TaTe2 in #166, -3% uniaxial strain along [11-20] by LDA => density of states within about 0.2 eV of the Fermi level 0.684 states/eV per atom, mean Fermi velocity 4.725 10⁵ m/s, energy relative to the unstrained cell 7.236 meV/atom, uniaxial stress, positive in tension -3.061 GPa